First-principles data

Formula; Space group; Method; Remark; E_f [eV per atom]
AgLaMgSi2; I-4m2, no. 119; PBEsol+D3; doubtful: it includes the strain energy of another functional's geometry; -0.57
SnIr2SrSb; P4/nmm, no. 129; optB88-vdW; doubtful: it includes the strain energy of another functional's geometry; -0.30
MnV3Cr3Ru; Pmmm; OFR2; -; -0.15
InGa5Sb3BiAs2; Pm, no. 6; PET-MAD-S 1.6 (machine-learned potential); -; -0.23